DFT results

## rutile tin dioxide (#136), +1.5% biaxial strain parallel to (001)
DFT (PBEsol) results
bulk modulus: 171 GPa
experimental value: unstrained SnO2 (cassiterite, P42/mnm): bulk modulus 200 GPa (isothermal)

## ceria (CeO2) (#225), +2.25% biaxial strain parallel to (001)
DFT (r2SCAN) results
hole mass (harmonic mean over directions): 1.468 m_e
energy relative to the unstrained cell: 15.44 meV/atom
mean in-plane stress, positive in tension: 8.554 GPa

## Mo2CSi (P-6m2)
PET-OMAD-S (machine-learned potential) results
elastic constant C44: 211.5 GPa
Poisson's ratio (Hill average): 0.263
longitudinal speed of sound in a polycrystal: 7.519 km/s
transverse speed of sound in a polycrystal: 4.265 km/s
elastic Debye temperature: 612.8 K

## hexagonal close-packed yttrium, +1.5% biaxial strain parallel to (0001)
DFT (PBE) results
resistivity times mean free path, ρλ (in the basal plane): 15.62 10⁻¹⁶ Ω m²
resistivity times mean free path, ρλ (along c): 6.358 10⁻¹⁶ Ω m²
energy relative to the unstrained cell: 3.955 meV/atom
mean in-plane stress, positive in tension: 1.323 GPa